Simulation summary

crystal, case, theory, remark, result
AlCl on Mo(111), 1.2 nm² cell, rev-vdW-DF2, not checked against measurements; at best metastable in rev-vdW-DF2, integral adsorption energy per adsorbate at 0.8 nm⁻² (negative if bound) -3.53 eV
Ru(10-11) with an adsorbed PhEt layer, "1.59 nm² cell, PhEt: ethylbenzene", r2SCAN+rVV10//rev-vdW-DF2, "not checked against measurements; at best metastable in rev-vdW-DF2; a forced packing, past saturation", integral adsorption energy per adsorbate at 3.2 nm⁻² (negative if bound) -1.76 eV
PF3 on Rh(211), 1.07 nm² cell, optB88-vdW//rev-vdW-DF2, -, integral adsorption energy per adsorbate at 6.6 nm⁻² (negative if bound) -1.38 eV
adlayer of CH3 on the Si-terminated (111) surface of CoSi2, 1.12 nm² cell, optB88-vdW//rev-vdW-DF2, not checked against measurements, integral adsorption energy per adsorbate at 0.9 nm⁻² (negative if bound) -2.32 eV